Simulation summary

B incorporated on the As sublattice in Al$_{8}$SbAs$_{7}$ (space group F$\bar{4}$3m, #216) (an ordered alloy, on the 4b site with 4 Al neighbours at a mean 2.48 Å) was studied in DD-RSH-CAM, where its shortest B–Al separation, defect charge -1 equals 2.10 Å, its off-center displacement of B (charge state -1) equals 0.01 Å, its shortest B–Al separation, defect charge -2 equals 2.10 Å and its off-center displacement of B (charge state -2) equals 0.02 Å.